Task: estimate the r2SCAN result for the (105) surface of KBrO4 (I41/a).
Answer: surface energy σ 0.41 J/m²

Q: What does r2SCAN give for a (20$\bar{1}$)-oriented surface of RbZnPO$_4$ (rubidium zinc phosphate) (P2$_1$)?
A: The surface energy σ is 0.53 J/m².

Task: estimate the r2SCAN result for the (110) surface of Tm2Mo3Si4 (P21/c).
Answer: surface energy σ 2.15 J/m²

Q: What does r2SCAN give for the (111) BiGdSr$_2$O$_6$ surface (P2$_1$/c)?
A: The surface energy σ is 1.14 J/m².

Q: What does r2SCAN give for a (120)-oriented surface of HfO$_2$ (hafnia) (Pbcn)?
A: The surface energy σ is 1.57 J/m².

Q: What does r2SCAN give for the (211) CsCl-type BePd surface?
A: The surface energy σ is 1.92 J/m².

Q: What does r2SCAN+rVV10 give for the (010) surface of ZnBe2Se3 (Cc)?
A: The surface energy σ is 0.64 J/m².

Task: estimate the r2SCAN result for the (110) BaSi$_6$N$_8$ surface (Imm2).
Answer: surface energy σ 1.87 J/m²

Q: What does r2SCAN+rVV10 give for the (001) Be$_2$CaN$_2$ surface (I4/mcm)?
A: The surface energy σ is 1.27 J/m².

Task: estimate the r2SCAN+rVV10 result for the (110) surface of RbHg2In4 (I4/mmm).
Answer: surface energy σ 0.39 J/m²

Q: What does r2SCAN give for the (11-20) surface of Mg3IrO6 (R-3)?
A: The surface energy σ is 1.24 J/m².

Task: estimate the r2SCAN+rVV10 result for the (311) ordered In$_{0.75}$Al$_{0.25}$Bi surface (P$\bar{4}$3m).
Answer: surface energy σ 0.46 J/m²